Simulation summary

At the DFT (r2SCAN) level, Ti→Al substitution (Ti in place of Al) at the Σ3 (111)[11̄0] symmetric tilt GB in CsCl-structure IrAl (one solute atom per 0.62 nm²) (remark: not checked against measurements) shows an impurity segregation energy at the most favourable site with respect to a substitutional lattice site in bulk IrAl (negative = exothermic) of -0.95 eV.